Simulation summary

Formula; Theory; Remark; ΔE_rxn (species adsorbed separately) [eV]
conversion of adsorbed CH₂C(C)CH₂ and adsorbed oxygen into adsorbed CH₂C(C)CH and adsorbed OH on Ru(101̄5); RPBE//rev-vdW-DF2; not checked against measurements; 0.95